At the r²SCAN level, YScO3 in R-3 shows an average second-order on-site IFC of Y atoms of 249 N/m, an average second-order on-site IFC of Sc atoms of 245 N/m and an average second-order on-site IFC of O atoms of 170 N/m. According to r²SCAN, Ti3Pt4Sb4 in I-42m (for T = 300 K) has a frequency below which phonons contribute 50% of κL in 100 nm grains of 57 cm-1 and a frequency below which phonons contribute 90% of κL in 100 nm grains of 105 cm-1. According to r2SCAN+rVV10, Ba2HfSe4 in I4/mmm has an E_f of -2.04 eV atom⁻¹. At the HSE06 + SOC level, p-type carriers in Tl2HgSiSe4 in I-42m shows a S (900 K, doping 1e+18 cm⁻³) of 604 uV/K, a S (900 K, doping 1e+19 cm⁻³) of 423 uV/K, a S (900 K, doping 1e+20 cm⁻³) of 230 uV/K and a S (900 K, doping 1e+21 cm⁻³) of 87 uV/K.